According to GGA-PBEsol, SnSi3 (P-4m2) (-2.4% uniaxial strain along [100]) has a bulk modulus of 80 GPa.
According to r²SCAN, SrAlSi (P-6m2) has a density of states within about 0.2 eV of the Fermi level of 0.386 states/eV per atom, a mean Fermi velocity of 6.009 10⁵ m/s, a Drude plasma energy (mean over directions) of 3.996 eV, a Drude plasma energy (in the basal plane) of 4.322 eV, a Drude plasma energy (along c) of 3.249 eV and a resistivity times mean free path, ρλ (mean over directions) of 19.77 10⁻¹⁶ Ω m².